DFT results

nitrided SiO2 film on the Si(001) substrate, Si dangling bond (backed by three Si) with added Cl (charge 0; 0.4 Å into the Si from the interface; nearest its centre are Cl at 1.0 Å, Si at 1.0 Å and Si at 2.8 Å) in a stack / PBEsol on HSE06 geometries (remark: atoms' shifts narrowly missed their lab check; one small model of the interface) / initial-state O 1s BE shift due to the defect for the atom with the higher of 2 distinct values 3.5 Å from its center -0.06 eV / initial-state contribution to the defect-induced N 1s binding-energy shift of an atom 3.5 Å from the defect's center 0.02 eV / initial-state contribution to the defect-induced Si 2p binding-energy shift of an atom 3.7 Å from the defect's center -0.01 eV / initial-state contribution to the defect-induced Si 2p binding-energy shift of an atom 3.9 Å from the defect's center -0.04 eV / initial-state contribution to the defect-induced O 1s binding-energy shift of an atom 4.0 Å from the defect's center -0.05 eV / initial-state contribution to the defect-induced O 1s binding-energy shift of an atom 4.1 Å from the defect's center -0.02 eV
amorphous Al2O3 on an amorphous InGaZn4O7 substrate, O vacancy (charge 0; 1.4 Å into the amorphous InGaZn4O7 from the interface; nearest its centre are Zn at 1.7 Å, Zn at 1.8 Å and In at 2.2 Å) in a stack / PBEsol on HSE06 geometries (remark: atoms' shifts narrowly missed their lab check; one small model of the interface) / defect-induced O 1s BE shift without final-state effects (one atom 3.4 Å from the defect center, 3rd highest signed value of the 3 site types there) -0.22 eV / initial-state O 1s core-electron binding energy shift (ΔCEBE) induced by the defect on one atom lying 3.4 Å from its centre, the 2nd of 3 classes at that radius from highest to lowest value -0.11 eV / initial-state O 1s core-electron binding energy shift (ΔCEBE) induced by the defect on one atom lying 3.4 Å from its centre, the highest in value of 3 classes at that radius 0.09 eV / initial-state contribution to the defect-induced Zn 2p binding-energy shift of an atom 3.5 Å from the defect's center 0.04 eV / initial-state contribution to the defect-induced O 1s binding-energy shift of an atom 3.5 Å from the defect's center 0.19 eV
(001)Si/Al2O3 structure, interstitial H (charge -1; 0.9 Å into the Si from the interface; nearest its centre are H at 0.0 Å, Si at 1.5 Å and O at 2.4 Å) in a stack / PBEsol on HSE06 geometries (remark: atoms' shifts narrowly missed their lab check; one small model of the interface) / initial-state contribution to the defect-induced O 1s binding-energy shift of an atom 3.7 Å from the defect's center -1.41 eV / initial-state contribution to the defect-induced O 1s binding-energy shift of an atom 3.8 Å from the defect's center 0.80 eV / initial-state contribution to the defect-induced Al 2p binding-energy shift of an atom 4.1 Å from the defect's center -0.75 eV / initial-state contribution to the defect-induced O 1s binding-energy shift of an atom 4.1 Å from the defect's center -0.31 eV
a-HfO2 on monolayer WS2, O vacancy (charge 0; 4.2 Å into the amorphous HfO2 from the interface; nearest its centre are Hf at 2.0 Å, O at 2.1 Å and Hf at 2.1 Å) in a stack / PBEsol on HSE06+D3(BJ) geometries (remark: atoms' shifts narrowly missed their lab check; one small model of the interface) / average initial-state O 1s BE shift due to the defect for the 2 atoms in the lower-valued of 2 groups 3.0 Å from its center -0.14 eV / defect-induced ΔEB(O 1s) (initial state, averaged over 2 atoms 3.0 Å from the defect center, higher of 2 distinct values there) 0.05 eV / initial-state ΔBE(O 1s) due to the defect (avg. of 3 atoms, 3.1 Å from defect center) 0.04 eV / initial-state contribution to the defect-induced Hf 4f binding-energy shift of an atom 3.2 Å from the defect's center -0.29 eV / initial-state contribution to the defect-induced O 1s binding-energy shift of an atom 3.3 Å from the defect's center -0.21 eV / initial-state contribution to the defect-induced Hf 4f binding-energy shift of an atom 3.4 Å from the defect's center -0.11 eV
o-Hf0.5Zr0.5O2(100) on a-SiO2, O vacancy with added F (charge -1; 0.7 Å into the orthorhombic Hf0.5Zr0.5O2 from the interface; nearest its centre are F at 0.0 Å, Hf at 2.1 Å and Zr at 2.2 Å) in a stack / PBEsol on HSE06 geometries (remark: atoms' shifts narrowly missed their lab check; one small model of the interface; the alloy is an ordered stand-in) / initial-state contribution to the defect-induced O 1s binding-energy shift of an atom 2.8 Å from the defect's center 0.13 eV / initial-state contribution to the defect-induced O 1s binding-energy shift of an atom 2.9 Å from the defect's center -0.19 eV / initial-state contribution to the defect-induced Si 2p binding-energy shift of an atom 2.9 Å from the defect's center -0.17 eV / average initial-state O 1s BE shift due to the defect for the 2 atoms in the lower-valued of 2 groups 3.0 Å from its center -0.23 eV / initial-state O 1s BE shift due to the defect for the atom with the higher of 2 distinct values 3.0 Å from its center -0.16 eV / initial-state contribution to the defect-induced Si 2p binding-energy shift of an atom 3.0 Å from the defect's center -0.17 eV
amorphous HfO2 on an amorphous Al2O3 substrate, interstitial H (charge -1; 3.5 Å into the amorphous HfO2 from the interface; nearest its centre are H at 0.0 Å, Hf at 1.9 Å and Hf at 2.0 Å) in a stack / PBEsol on HSE06 geometries (remark: atoms' shifts narrowly missed their lab check; one small model of the interface; includes a wider rearrangement of the stack) / defect-induced O 1s BE shift without final-state effects (one atom 3.6 Å from the defect center, lower signed value of the 2 site types there) -0.24 eV / initial-state O 1s BE shift due to the defect for the atom with the higher of 2 distinct values 3.6 Å from its center -0.18 eV / initial-state contribution to the defect-induced O 1s binding-energy shift of an atom 3.7 Å from the defect's center -0.35 eV / initial-state contribution to the defect-induced Hf 4f binding-energy shift of an atom 3.8 Å from the defect's center -0.18 eV